Computed values

1. Cu₂ZrSb₂O₄Se₂ [I4/mmm]: HSE06 calculated band gap 0.45 eV